Calculated properties

formula  space group  method  result
Cs2PoO3  P-3  r²SCAN+rVV10  shortest Po–O distance 1.97 Å; shortest Cs–O distance 3.01 Å
LiSrLaF6  P3  r²SCAN + spin-orbit coupling  spin-orbit splitting energy Δ0 of the valence band 0.13 eV; valence-band spin splitting 0.00 meV; SOC-induced conduction-band spin splitting 2 meV
Ra2ScTaO6  Fm-3m  DFT-r2SCAN  energy offset between the first and second valence bands 0.00 eV
LaV(PO4)2  C2/m  r²SCAN+U  average volume per atom 12.8 A^3/atom
Ba3IrIn3  C2/m  DFT-r2SCAN  DOS at EF with SOC 0.63 per eV per atom
Fe3Ni2Pt2  C2/m  DFT-r2SCAN  theoretical fundamental gap including spin–orbit effects 0.00 eV
ScPt2In  P4/mmm  DFT-r2SCAN  plasma energy 5.09 eV; RMS Fermi velocity 6.61 ×10⁵ m/s; bulk resistivity × electron mean free path 13.1 ×10⁻¹⁶ Ω m²; minimum plasma frequency 1.80 eV; max. plasma freq. 6.10 eV; ρ × λ (best axis) 9.22 ×10⁻¹⁶ Ω m²
Y5AuZn2  I4/mcm  DFT-r2SCAN  reflectivity (450 nm) 50 %; reflectivity (550 nm) 58 %; reflectivity (633 nm) 63 %; reflectivity (650 nm) 66 %
AsOF  P21  DFT-HSE06  theoretical min. direct gap 5.67 eV; theoretical fundamental gap including spin–orbit effects 5.41 eV
Y3InO6  Cmc21  DFT-r2SCAN  electron DOS mass mde 0.50 m_0; effective density of states for electrons at T = 300 K 8.8e+18 per cm³; energy separation to the next conduction band 1.68 eV; hole effective mass 2.9 m_0; hole DOS mass mdh 7.9 m_0; effective density of states at the valence band edge at 300 K 5.6e+20 per cm³
Cs2MnZrSe4  Fddd  r²SCAN+rVV10  formation enthalpy -1.42 eV atom⁻¹
Mg4Rh5In  P4/mmm  DFT-r2SCAN  average Bader charge of Mg 1.59 e; average Bader charge of Rh -1.40 e; average Bader charge of In 0.65 e